compound, system, method, remark, net Bader charge on the adsorbate [e], vacuum level shift on adsorption [eV]
"SiH₂Cl₂ on GaN(0001) covered by Cl at three-quarters of a monolayer, counted per top Ga atom", associative (non-dissociative) adsorption at 0.95 nm⁻², r2SCAN+rVV10, the slab has an unscreened polarization field, 0.00, -0.12